Calculated properties

When a surface N atom (bonded to H and 2 Si; 0.3 Å below the adsorbate-free surface's top heavy atom) beside reacted H2S (split into SH (on Si) and H (on N)) on beta-Si₃N₄ (0001) (clean surface) (surface coverage 0.67 nm⁻²) is calculated with r2SCAN+rVV10 (remark: the surface is metastable, as it has a lower form; other products may be lower), the d(N–H) is 1.01 Å, the shortest N–Si bond length is 1.71 Å and the longest N–Si bond length is 1.72 Å.